Simulation summary

LC-ωPBE-D3(BJ)/SMD//B3LYP-D4 with no outer waters run on the aqueous conversion of [Au(C3H2O4)2]⁻ (square planar, singlet, ligand bound by 4 carboxyl O) to [Au(C3H2O4)(C3H3O4)(OH)]⁻ (square planar, singlet, ligand bound by 3 carboxyl O, protonated at carboxyl O), balanced by liquid water; ligand, in any protonation state: malonate (remark: not checked against measurements) finished: standard ΔG at 25 °C = 9.9 kJ mol⁻¹